1. WRuNi2 (space group I4/mmm): r2SCAN density of electronic states g(E) within roughly 0.2 eV on either side of the Fermi level 1.059 states/eV per atom, Drude ħω_p (rms average over x, y and z) 4.179 eV, intraband plasma frequency ωp (E ∥ ab) 4.164 eV, intraband plasma frequency ωp (E ∥ c) 4.211 eV, (ρλ)_avg over directions 9.508 10⁻¹⁶ Ω m², product of resistivity and electron mean free path in the ab plane 9.918 10⁻¹⁶ Ω m²
2. VGe (space group P213), on the lattice of RuGe: optB88-vdW density of electronic states g(E) within roughly 0.2 eV on either side of the Fermi level 0.615 states/eV per atom
3. ordered Sr₀.₇₅Ca₀.₂₅O₂ (space group P2, monoclinic): mTASK electron effective mass 1.31 m0
4. CrPb4 (space group Im-3m): PBEsol (remark: not the ground state) c44 10.22 GPa, largest on-site spin moment 3.222 μB, Poisson's ratio νH in the Hill approximation 0.351, polycrystalline longitudinal elastic wave velocity vl 2.572 km/s, aggregate shear-wave velocity VS 1.233 km/s, Debye temperature derived from elastic moduli 135.3 K
5. Ti4Pt4Pb3Si (space group Pmm2): PBEsol ΔHf -0.62 eV/atom
6. CsVTe₂ (space group C2/c, monoclinic): HSE06 largest on-site spin moment 2.148 μB
7. Co₃MgC (space group Pm-3m, cubic), fixed Co₃ZnC cell: PBEsol magnetic moment per atom 0.20 μB/atom
8. ReWS₂Se₂ (space group Cm, monoclinic): r²SCAN+rVV10 ΔHf -0.55 eV/atom